{"compound": "amorphous InGaZnO4 of low density (5.24 g/cm³)", "system": "In atom (bonded to 5 O; 3.37 Å from the defect) at an O vacancy (charge +2; the missing O was bonded to 3 In and 1 Zn; nearest metals In at 2.4 Å, In at 2.6 Å, Zn at 2.8 Å, In at 3.2 Å and Zn at 3.3 Å)", "method": "LAK on r2SCAN geometries", "remark": "such values missed their lab check, which had only other elements; a learned potential made the glass; includes a lasting rearrangement of the glass", "C_Q(¹¹⁵In) [MHz]": 106}